First-principles data

MACE-MPA-0 (machine-learned potential) predicts that CoCuSi4 [R-3m] (remark: without LO-TO splitting) has an ω_max(Γ) of 298 cm^-1.
DFT (LDA) predicts that VGe2Sb [R3m] (remark: without LO-TO splitting) has an ω_max(Γ) of 264 cm^-1.
PET-OMAD-S (machine-learned potential) gives BiSb3Se2Te4 [Cm] (remark: without LO-TO splitting) an ω_max(Γ) of 166 cm^-1.
PET-MAD-S 1.6 (machine-learned potential) predicts that Rb4HCl3 [P4/mmm] (remark: without LO-TO splitting) has an ω_max(Γ) of 553 cm^-1.
PET-MAD-S 1.6+D3(BJ) (machine-learned potential) gives GaAlTe2 [P3m1] (remark: without LO-TO splitting) an ω_max(Γ) of 394 cm^-1.
PET-OMat-S (machine-learned potential) gives In2PSb [P3m1] (remark: without LO-TO splitting) an ω_max(Γ) of 275 cm^-1.
PET-OMat-S (machine-learned potential) predicts that VPtNi [Imm2] (remark: without LO-TO splitting) has an ω_max(Γ) of 240 cm^-1.
PET-OMAD-S (machine-learned potential) predicts that Pb2SSe [C2/m] (remark: without LO-TO splitting) has an ω_max(Γ) of 194 cm^-1.
MACE-MPA-0 (machine-learned potential) predicts that Ni2CuSn [Cmcm] (remark: without LO-TO splitting) has an ω_max(Γ) of 230 cm^-1.
MACE-MPA-0+D3(BJ) (machine-learned potential) predicts that Mg2CdZnO4 [R3m] (remark: without LO-TO splitting) has an ω_max(Γ) of 559 cm^-1.
DFT-PBE predicts that Li2NbBiO6 [R-3] (remark: without LO-TO splitting) has an ω_max(Γ) of 721 cm^-1.
DFT-PBEsol gives Y2ScInN4 [P4mm] (remark: without LO-TO splitting) an ω_max(Γ) of 606 cm^-1.